WC gives luberoite (Pt₅Se₄) (-4.5% equibiaxial strain in (001)) a density of states N(E) averaged over approximately E_F ± 0.4 eV of 0.308 states/eV per atom.
PBE+D3(BJ) predicts that TiReS2Se2 (Pm) (+2% biaxial strain in the (001) plane, other dimensions held) has a nearest-neighbor distance averaged over all atoms of 2.447 Å, a minimum first-shell coordination distance d_min of Ti of 2.397 Å and a longest center-to-vertex distance in the Ti coordination polyhedron of 2.567 Å.
LDA predicts that Li₂Au (I4/mcm, No. 140) has a frequency of the lowest Γ-point optical mode (negative values denote imaginary frequencies) of 69.50 cm^-1.
PBEsol gives YInAlN₃ (I4mm, No. 107) (at p = 10 GPa) a cell volume per atom of 11 A^3/atom.
PET-OMat-S (machine-learned potential) gives PtAuSn2 (P-3m1) a bulk modulus B_0 of 91 GPa.
PBE gives AlInN₂ (P3m1, No. 156) a cell volume per atom of 13 A^3/atom.
PBE+U predicts that Fe5PO8 (C2) has a largest single-site spin moment (m_max) of 3.860 Bohr magnetons.
PBE gives In₃Al₂GaSb₃As₃ (Cm, No. 8) a cell volume per atom of 30 A^3/atom.
In the lab, unstrained CuCl (F-43m) shows a band gap of 3.35 eV (bulk). r2SCAN+D3(BJ) predicts that wurtzite CuCl (under uniaxial strain of -1.6% in the [11̄00] direction) has a calculated energy band gap of 1.1 eV.
rSCAN gives SnGe (P3m1, No. 156) (at the lattice parameters of InSn) (remark: doubtful) a density of states N(E) averaged over approximately E_F ± 0.2 eV of 0.484 states/eV per atom and a mean carrier speed at the Fermi energy of 8.784 10⁵ m/s.
PBEsol gives HfSSe (P6₃mc, No. 186) (remark: doubtful) a density of states N(E) averaged over approximately E_F ± 0.2 eV of 0.129 states/eV per atom.
r²SCAN predicts that TlCo6InO8 (I4/m) has a largest single-site spin moment (m_max) of 2.510 Bohr magnetons.
PBE predicts that CdZn2O3 (I-4m2) has a cell volume per atom of 14 A^3/atom.
PBEsol predicts that Si₃Ge₅ (Pmm2, No. 25) (-1.5% equibiaxial strain in (100)) (remark: without LO-TO splitting) has an ω_max(Γ) of 479 cm^-1.
PBE+D3(BJ) gives GeSi₄C₅ (I4̄, No. 82) a directionally averaged hole effective mass (harmonic mean) of 0.470 mₑ.
r2SCAN+SOC gives LaRu3Si2 (P6/mmm) (-1.5% uniaxial strain along [0001]) (remark: doubtful: it relaxed to a cell whose proportions differ from the given one's by over 8%) a density of states N(E) averaged over approximately E_F ± 0.2 eV of 0.285 states/eV per atom, an energy relative to the unstrained structure of 3.058 meV atom⁻¹ and a longitudinal stress in uniaxial tension (+) or compression (−) of -4.009 GPa.